Simulation summary

Formula  System  Functional  Remark  Result
In:CdSe in the wurtzite (P6₃mc) structure at [In] = 4.9×10²⁰ cm⁻³, i.e. 2.78% of the Cd sites  without spin-orbit coupling, r2SCAN+rVV10 cell size and shape kept as before doping, periodically spaced neutral dopants  TASK on r2SCAN geometries  not checked against measurements  electron Fermi energy referenced to the conduction band edge 0.838 eV
Cl-doped ZnSe (F-43m, 6.25% of Se sites substituted, 1.4×10²¹ cm⁻³)  periodically repeated neutral dopants, lattice constants fixed at the undoped r2SCAN values, no SOC  HSE06 on r2SCAN geometries  not checked against measurements  penetration of the Fermi level into the rigid conduction band of the undoped host filled with as many electrons 1.405 eV; N(E<sub>F</sub>) of the undoped host with rigid bands filled to the same electron concentration 5.7e+21 per eV per cm³
cubic BN (F-43m) containing 5.3×10²¹ cm⁻³ substitutional Ge on B sites (6.25% site fraction)  periodically repeated neutral dopants, lattice constants fixed at the undoped r2SCAN values, no SOC  DFT (r2SCAN)  not checked against measurements  penetration of the Fermi level into the rigid conduction band of the undoped host filled with as many electrons 1.126 eV; N(E<sub>F</sub>) of the undoped host with rigid bands filled to the same electron concentration 8e+21 per eV per cm³
hafnium-doped α-Ga<sub>2</sub>O<sub>3</sub> (R-3c), 6.25% Ga-site substitution, 2.6×10²¹ cm⁻³  periodically repeated neutral dopants, lattice constants fixed at the undoped r2SCAN values, no SOC  HSE06 on r2SCAN geometries  not checked against measurements  penetration of the Fermi level into the rigid conduction band of the undoped host filled with as many electrons 1.841 eV; N(E<sub>F</sub>) of the undoped host with rigid bands filled to the same electron concentration 2.9e+21 per eV per cm³